Computed values

Task: estimate the r2SCAN+rVV10 result for CsCu2NbTe4 (Pna21).
Answer: electrons per atom (filled shells, Cs 5p) 6.0, band centre from the valence band top (filled shells, Cs 5p) -8.74 eV, electrons per atom (filled shells, Cu 3d) 9.8, band centre from the valence band top (filled shells, Cu 3d) -2.50 eV, electrons per atom (filled shells, Nb 4d) 4.3 and band centre from the valence band top (filled shells, Nb 4d) -2.49 eV

Q: What does r2SCAN meta-GGA give for Cs4AgAuF (No. 11)?
A: The states at Fermi level with spin-orbit coupling is 0.68 per eV per atom.

Task: estimate the r2SCAN meta-GGA result for Ca2Ni5B4 (No. 12).
Answer: shear modulus 70.8 GPa, Young's modulus 181 GPa, Poisson ratio 0.28, density 5.28 g/cm³, hydrostatic bulk modulus 138 GPa and universal anisotropy index 0.84

Q: What does r2SCAN+U give for CoTa3(PO4)6 (No. 1)?
A: The volume is 14.0 Å³ per atom.

Q: What does r2SCAN meta-GGA give for Zr3MnCo7Ir (No. 160)?
A: The plasma frequency is 2.53 eV, the rms Fermi velocity is 2.04 ×10⁵ m/s, the resistivity times mean free path is 17.6 ×10⁻¹⁶ Ω m², the lowest plasma frequency is 2.26 eV, the highest plasma frequency is 2.66 eV and the resistivity times mean free path along best axis is 16.6 ×10⁻¹⁶ Ω m².

Q: What does r2SCAN meta-GGA give for NiPd2Te4 (No. 12)?
A: The states at the Fermi level per eV per atom of its element (Ni 3d) is 0.53, the states at the Fermi level per eV per atom of its element (Pd 4d) is 0.31, the states at the Fermi level per eV per atom of its element (Te 5s) is 0.035 and the states at the Fermi level per eV per atom of its element (Te 5p) is 0.49.

Q: What does r2SCAN+U give for NaNi(CO3)2 (No. 148)?
A: The states at the Fermi level is 0.17 per eV per atom.

Task: estimate the r2SCAN meta-GGA result for narsarsukite (Na2TiSi4O11).
Answer: hole mass (along c) 18 m_e

Task: estimate the r2SCAN+rVV10 result for CaGa2Cl8 (No. 12).
Answer: hole mass (along b) 3.3 m_e, hole mass (along a) 8.4 m_e and hole mass (normal to the ab plane) 14 m_e

Q: What does HSE06 hybrid DFT give for Ca2VO4Br (No. 57)?
A: The theoretical band gap is 4.15 eV.

Task: estimate the r2SCAN meta-GGA result for Ca5Au4Ge (No. 123).
Answer: shear modulus 24.6 GPa, Young's modulus 64.2 GPa, Poisson ratio 0.30, density 7.49 g/cm³, hydrostatic bulk modulus 54.6 GPa and universal anisotropy index 0.15

Q: What does r2SCAN meta-GGA give for Zr2CoCuZn (No. 11)?
A: The quadrupole coupling size (Cu) is 11.1 MHz, the highest NQR line (Cu) is 5.91 MHz, the field gradient Vzz (Zn) is -4.10 ×10²¹ V/m², the field gradient's asymmetry (Zn) is 0.67, the quadrupole coupling size (Zn) is 12.1 MHz and the highest NQR line (Zn) is 3.38 MHz.

Q: What does r2SCAN+rVV10 give for AlPoAt (No. 14)?
A: The electrons per atom (filled shells, Al 3p) is 1.8, the band centre from the valence band top (filled shells, Al 3p) is -4.13 eV, the electrons per atom (filled shells, Po 6p) is 4.2, the band centre from the valence band top (filled shells, Po 6p) is -2.14 eV, the electrons per atom (filled shells, At 6p) is 5.2 and the band centre from the valence band top (filled shells, At 6p) is -1.63 eV.

Task: estimate the r2SCAN meta-GGA result for Y2ScZn2 (No. 127).
Answer: mean Bader basin volume (Y) 18.3 Å³, mean Bader basin volume (Sc) 19.9 Å³ and mean Bader basin volume (Zn) 31.2 Å³

Task: estimate the r2SCAN meta-GGA result for Nd3CuGeS7 (No. 173) (remark: 4f levels left out).
Answer: energy above hull 0.0 meV/atom and density 5.00 g/cm³
Experimentally, it has a density of 5.123 g/cm³ (hexagonal, calculated from X-ray cell).

Q: What does r2SCAN+rVV10 shifted to the HSE06 gap give for Ba(OH)I·4H2O (No. 2)?
A: The refractive index at 589 nm (at 36° from a) is 1.68, the refractive index at 589 nm (perpendicular to the ab plane) is 1.68 and the refractive index at 589 nm (at 36° from b) is 1.70.